According to WC, WCuNi₂ in I4̄m2, tetragonal has a density of states within about 0.2 eV of the Fermi level of 0.934 states/eV per atom and a mean Fermi velocity of 2.187 10⁵ m/s.

At the PBEsol level, CaO₂ in C2/c, monoclinic (+1% uniaxial strain along [010]) shows an energy relative to the unstrained cell of 0.490 meV/atom and a uniaxial stress, positive in tension of 1.296 GPa.

According to PET-OMat-S (machine-learned potential), Mg2Zn3CdS2Se4 in P1 (-1.5% biaxial strain in the (100) plane) has a volume of 24.0 Å³/atom.

According to PBEsol, ordered Ba₀.₂₅Sr₀.₇₅O in Pm3̄m, cubic (remark: without LO-TO splitting) has a highest zone-center phonon of 291 cm-1.